Computed values

Within DFT (PBEsol), SrPtSb2 in Cmcm is found to have a calculated electronic band gap of 0.00 eV.

a (001)-oriented YSc2Te4 surface in C2/m (film 12.8 angstroms in thickness) was studied in HSE06 hybrid DFT, where its calculated electronic band gap equals 0.00 eV.

Ba4Zn2N2SbAs in Pm was studied in r2SCAN meta-GGA, where its calculated electronic band gap equals 0.67 eV.

CaMgIn in Pnma was studied in OFR2, where its calculated electronic band gap equals 0.00 eV.

a (100)-oriented Y2Ge5 surface in Pmmn (film 5.8 angstroms in thickness) was studied in DFT (PBEsol), where its calculated electronic band gap equals 0.00 eV.

BaCu8P4 in P-1 was studied in HISS, where its calculated electronic band gap equals 0.00 eV.

a (100)-oriented Fe5Ni7 surface in C2/m (film 5.3 angstroms in thickness) was studied in PBEsol+DMFT, where its calculated electronic band gap equals 0.00 eV.

a (10-11)-oriented ScTi3In3 surface in P63/m (film 7.8 angstroms in thickness) was studied in DFT (PBEsol), where its calculated electronic band gap equals 0.00 eV.

Within r2SCAN meta-GGA, Nb6Ag3Hg in Amm2 is found to have a calculated electronic band gap of 0.00 eV.

a (100)-oriented Sr2Ag surface in Pnma (film 8.8 angstroms in thickness) was studied in HISS, where its calculated electronic band gap equals 0.00 eV.

Within r2SCAN meta-GGA, a (010)-oriented Hf2TaMoSi2 surface in Pmc21 (film 16.5 angstroms in thickness) is found to have a calculated electronic band gap of 0.00 eV.

Within r2SCAN meta-GGA, Ca2H3Br in P-3m1 is found to have a calculated electronic band gap of 2.12 eV.

V6Nb in R-3 was studied in r2SCAN meta-GGA, where its calculated electronic band gap equals 0.00 eV.

Within HSE06 hybrid DFT, a (110)-oriented BaTiS4 surface in C2/c (film 12.7 angstroms in thickness) is found to have a calculated electronic band gap of 2.30 eV.

Within LDA (VWN), TaWMo2 in Imm2 is found to have a calculated electronic band gap of 0.00 eV.

a (110)-oriented Sc3RuPt2 surface in P4/mmm (film 7.0 angstroms in thickness) was studied in HSE06 hybrid DFT, where its calculated electronic band gap equals 0.00 eV.

Within DFT (PBEsol), La2FeSnO6 in R-3 (remark: not the ground state; doubtful: the gap is so narrow that the bands may be crossed or inverted) is found to have a calculated electronic band gap of 0.08 eV.

A 2D sheet of SnZnS2 in Cm (thickness of 2 layers) was studied in rVV10, where its calculated electronic band gap equals 1.58 eV.

Within DFT (PBEsol), a (110)-oriented SrCuMnSe3 surface in Cmcm (film 11.2 angstroms in thickness) is found to have a calculated electronic band gap of 0.00 eV.

The (001) surface of IrPt8 in I4/mmm (5.8 Å film) was studied in DFT (PBEsol), where its calculated electronic band gap equals 0.00 eV.

Within r2SCAN meta-GGA, a (101)-oriented SrRuGa surface in P4/nmm (film 11.3 angstroms in thickness) is found to have a calculated electronic band gap of 0.00 eV.

Within r2SCAN+D3(BJ), a sheet of Hf3SnSe8 in P2/m (2 layers) is found to have a calculated electronic band gap of 0.24 eV.

a (110)-oriented Hf2NbAg surface in P4/mmm (film 7.1 angstroms in thickness) was studied in HSE06 hybrid DFT, where its calculated electronic band gap equals 0.00 eV.

Within MS0, InGaAl4P2As4 in C2/m is found to have a calculated electronic band gap of 0.00 eV.